Computed values

At the G0W0@r²SCAN + r²SCAN relaxation energies level, C-site In in 4H-SiC (site 2b, first coordination shell 4 × Si, average site–Si distance 1.88 Å) (remark: the host's gap may be too narrow; not converged with the cell's size; not checked against measurements) shows a (0/1−) level relative to the valence band maximum of 2.23 eV.
At the DD-r²SCAN level, the N–Ti complex (N(O)–Ti(Hf)) in orthorhombic HfO₂ (Pca2₁, No. 29) (lowest-energy configuration for each charge state) (remark: not checked against measurements) shows a (3+/1+) level relative to the valence band maximum of 2.27 eV, a d(E_T − E_V)/dp, +3/+1 level of -6 meV/GPa and a pressure coefficient of the depth of the (+3/+1) charge transition level below the conduction band edge of 18 meV/GPa.